Simulation summary

Q: What does PBE give for Ba2AgAuSb2 (P-6m2) (remark: doubtful)?
A: The density of states within about 0.2 eV of the Fermi level is 0.049 states/eV per atom.

Task: estimate the PBEsol result for hcp elemental cadmium (uniaxial ε_[11-20] = +2.25%, ε⊥ = 0).
Answer: density of states within about 0.2 eV of the Fermi level 0.297 states/eV per atom, mean Fermi velocity 11.99 10⁵ m/s, energy relative to the unstrained cell 2.277 meV/atom and uniaxial stress, positive in tension 1.884 GPa

Task: estimate the PBEsol result for cubic Fe2Ta (Fd-3m, No. 227) (constrained to the ZrFe2 lattice) (remark: doubtful).
Answer: density of states within about 0.2 eV of the Fermi level 1.250 states/eV per atom

Task: estimate the r2SCAN result for nickeline (NiAs) (P63/mmc).
Answer: density of states within about 0.2 eV of the Fermi level 0.494 states/eV per atom and mean Fermi velocity 5.949 10⁵ m/s

Task: estimate the LDA (VWN) result for orthorhombic Al3Cu2Rh (Fmm2, No. 42).
Answer: density of states within about 0.2 eV of the Fermi level 0.385 states/eV per atom

Q: What does LAK give for monoclinic PtVS4 (P2/m, No. 10)?
A: The density of states within about 0.2 eV of the Fermi level is 0.364 states/eV per atom, the spin polarisation near the Fermi level is 71.80 % and the largest spin moment on one atom is 1.283 μB.

Task: estimate the revPBE result for C49-titanium disilicide (+2% uniaxial deformation along [010]).
Answer: density of states within about 0.2 eV of the Fermi level 0.270 states/eV per atom

Q: What does LDA give for MoVS3Te (P3m1) (+2.4% biaxial strain in the (0001) plane) (remark: doubtful: the average over energy may be far from the value at the Fermi level itself, and can even change the other way)?
A: The density of states within about 0.2 eV of the Fermi level is 0.530 states/eV per atom and the spin polarisation near the Fermi level is -27.25 %.